Computed values

r2SCAN+rVV10 run on m-Hf0.5Zr0.5O2 (100) slab in vacuum (P21/c, 6 cation layers), 2×1 slab model, Hf and Zr on alternating atomic planes, nothing adsorbed (remark: not checked against measurements) finished: ECN of cation layer 1 from each surface, averaged over the two sides = 5.2, ECN of cation layer 2 from each surface, averaged over the two sides = 6.7, ECN of cation layer 3 from each surface, averaged over the two sides = 6.8
r2SCAN+rVV10 run on a free-standing (111) film of 3 cation layers cut from polar orthorhombic (Pca21) HfO2, polar axis c, with 4 H2O taken up on each face per 45 Å² cell (remark: not checked against measurements) finished: CN_eff (cation layer 1 from the polarization's positive face) = 6.4, CN_eff (cation layer 2 from the polarization's positive face) = 6.6, CN_eff (cation layer 3 from the polarization's positive face) = 6.7
r2SCAN+rVV10 run on m-ZrO2 (011) slab in vacuum (P21/c, 8 cation layers), surface oxygen replaced by chlorine (2 Cl per O), 1 O exchanged per side per 38 Å² (remark: not checked against measurements) finished: ECN of cation layer 1 from each surface, averaged over the two sides = 5.7, ECN of cation layer 2 from each surface, averaged over the two sides = 6.4, ECN of cation layer 3 from each surface, averaged over the two sides = 6.7, ECN of cation layer 4 from each surface, averaged over the two sides = 6.7